monoclinic ReWTa₂Zr₂ (space group C2/m); SevenNet-l3i5 (machine-learned potential) (remark: without LO-TO splitting); maximum zone-center phonon frequency (no LO-TO splitting): 223 cm⁻¹
hexagonal MoWTe₄ (space group P6̄m2), +1.5% (0001) biaxial strain; LDA+SOC; calculated Eg: 0.52 eV